IrTbGe<sub>2</sub> in Immm, orthorhombic by r2SCAN => closest Ir–Ge contact distance 2.45 angstrom, shortest Ge–Ge bond length 2.47 angstrom, closest Tb–Ge contact distance 2.94 angstrom, closest Tb–Ir contact distance 3.17 angstrom
AgPt<sub>2</sub>Zr<sub>2</sub> in P4/mbm, tetragonal by r2SCAN => calculated VBM–CBM gap 0.00 eV
Ti<sub>2</sub>Ca<sub>2</sub>O<sub>5</sub>Br<sub>2</sub> in I4/mmm, tetragonal by r2SCAN + SOC => spin-orbit-induced spin splitting in the valence band 0.00 meV, linear-in-k valence-band spin-splitting parameter 0.00 eV Å, conduction-band spin splitting 0.00 meV, linear spin-splitting coefficient of the conduction band 0.00 eV Å
CoGd<sub>2</sub>Si<sub>2</sub> in C2/m, monoclinic by r2SCAN => interband contribution to ε<sub>2</sub> at 3 eV 13, interband contribution to ε<sub>2</sub> at 5 eV 9.3
Cs<sub>8</sub>Br<sub>3</sub>Cl<sub>4</sub>F in C2/m, monoclinic by r2SCAN+rVV10 shifted to the HSE06 gap => static index of refraction (electronic only) 1.59, ion-clamped dielectric constant 2.53, real part of the complex refractive index at 589 nm 1.61, zero-frequency electronic birefringence Δn(0) 0.002, Δn(589 nm) 0.002, constringence 44
GaAu<sub>2</sub>Pd<sub>5</sub> in I4/mmm, tetragonal by r2SCAN => R at λ = 450 nm 57 %, R at λ = 550 nm 64 %, R at λ = 633 nm 67 %, R at λ = 650 nm 68 %
Hf5CuSb3 in P63/mcm by r2SCAN => formation energy -0.55 eV per atom
Ba4SrAu5 in P4/mmm by r2SCAN => unscreened plasma energy of the conduction electrons 4.66 eV, lowest of the three principal unscreened plasma energies 4.34 eV, lowest plasmon frequency 9.17 eV, LSPR quality factor −ε′/ε″ (λ = 633 nm) 0.43, solar absorptance at zero transmittance 45 %, luminous transmittance T<sub>lum</sub> for a 10 nm thin film 57 %
Na<sub>2</sub>SiS<sub>3</sub> in P2<sub>1</sub>/c, monoclinic by r2SCAN => m<sub>e</sub>* (DOS) 2.1 m₀, N<sub>c</sub> at room temperature 7.5e+19 cm⁻³, energy separation to the next conduction band 0.00 eV, m<sub>h</sub>* 2.9 m₀, hole DOS effective mass 5.8 m₀, valence-band effective DOS at room temperature 3.5e+20 cm⁻³
Zr6Ni16Si7 in Fm-3m by r2SCAN => principal EFG component V<sub>zz</sub> at the Zr site 5.99 ×10²¹ V/m², asymmetry parameter of the electric field gradient at Zr 0.00, magnitude of e²qQ/h at the Zr site 25.5 MHz, highest Zr NQR frequency 7.64 MHz
Ag<sub>8</sub>PdCa<sub>3</sub> in R3m, rhombohedral by r2SCAN => ε′(633 nm) -10, ε″(633 nm) 7.0
Cu<sub>3</sub>ScY<sub>2</sub> in P4/mmm, tetragonal by r2SCAN => lightness in the CIE L*a*b* color space 70, redness (a*) 2, color parameter b* 9, chroma (C*<sub>ab</sub>) 9